r²SCAN+DMFT at 600 K with a fixed double counting, paramagnetic, with an assumed rate for phonons gives B6Co21Ge2 (space group No. 225) a dc resistivity ρ at T = 600 K (DMFT) of 80 μΩ·cm.